Calculated properties

Calculations on an O atom (bonded to 1 In and 3 Zn; 3.81 Å from the defect) at an O vacancy (charge +2; the missing O was bonded to 1 In, 1 Ga and 2 Zn; nearest metals Ga at 2.4 Å, In at 2.5 Å, Zn at 2.5 Å, Zn at 2.8 Å and Ga at 3.2 Å) in low-density amorphous InGaZnO4 (5.53 g/cm³) with r²SCAN (remark: not checked against measurements; a learned potential made the glass; without the cell's charged background, about 0.2 eV higher per unit of positive charge; with the core hole its sign may differ) yield an initial-state ΔBE(O 1s) vs. the O mean in the defect-free film of -0.13 eV and a change in the atom's initial-state O 1s binding energy on introducing the defect of 0.21 eV.
With r²SCAN, we obtain for an O atom (bonded to 3 In and 1 Ga; 3.30 Å from the defect) at interstitial H (charge -1; as a hydroxyl; nearest metals Ga at 2.4 Å, In at 2.4 Å, Ga at 2.4 Å, In at 2.7 Å and Ga at 2.7 Å) in amorphous In-Ga oxide (In:Ga = 2:1) (remark: not checked against measurements; a learned potential made the glass; the structure isn't a minimum in HSE06; metals trap two of the electrons, and in HSE06 such forms are almost never as stable as charge +1; without the cell's charged background, about 0.2 eV higher per unit of positive charge; with the core hole its sign may differ) an initial-state ΔBE(O 1s) vs. the O mean in the defect-free film of 0.43 eV and a change in the atom's initial-state O 1s binding energy on introducing the defect of 0.10 eV.
Calculations on an O atom (bonded to 1 In, 1 Ga and 2 Zn; 3.91 Å from the defect) at an O vacancy holding two H (charge 0; as two H on metals; the missing O was bonded to 4 In; nearest metals In at 1.9 Å, In at 2.2 Å, In at 2.4 Å, In at 2.4 Å and Ga at 3.4 Å) in non-crystalline In–Ga–Zn oxide with [In]:[Ga]:[Zn] = 3:1:2 with r²SCAN (remark: not checked against measurements; a learned potential made the glass; with the core hole its sign may differ) yield an initial-state ΔBE(O 1s) vs. the O mean in the defect-free film of -0.07 eV and a change in the atom's initial-state O 1s binding energy on introducing the defect of 0.10 eV.
Calculations on an O atom (bonded to 3 In and 1 Ga; 2.67 Å from the defect) at interstitial H (charge +1; as a hydroxyl; nearest metals In at 2.5 Å, In at 2.7 Å, Ga at 2.7 Å, In at 2.8 Å and In at 2.9 Å) in non-crystalline In–Ga–Zn oxide with [In]:[Ga]:[Zn] = 10:1:1 with r²SCAN (remark: not checked against measurements; a learned potential made the glass; includes a lasting rearrangement of the glass; without the cell's charged background, about 0.2 eV higher per unit of positive charge; with the core hole its sign may differ) yield an initial-state ΔBE(O 1s) vs. the O mean in the defect-free film of -0.15 eV and a change in the atom's initial-state O 1s binding energy on introducing the defect of 0.16 eV.